DFT results

crystal	space group	functional	formation enthalpy [eV per atom]
SBr$_{4}$	I$\bar{4}$3m, no. 217	r2SCAN+rVV10	0.03
LiZn$_{2}$InTe$_{4}$	I$\bar{4}$2m, no. 121	DFT-r2SCAN	-0.67